Simulation summary

| Compound | Symmetry | Functional | Remark | Result |
|---|---|---|---|---|
| Bi4As2Se3 | P-3m1, no. 164 | HSE06+D3 | - | calculated smallest direct gap 0.744 eV |
| Zn2Si2P3Sb | C2, no. 5 | PBEsol+D3 | - | hole mass (harmonic mean over directions) 0.218 m_e |
| Na2Cu2CrTe4 | C2/m, no. 12 | HSE06 | doubtful: it includes the strain energy of another functional's geometry | formation energy -0.56 eV per atom |
| VSi2 | Fm-3m, no. 225 | MACE-MPA-0 (machine-learned potential) | - | energy relative to the P6422 structure 711.3 meV/atom |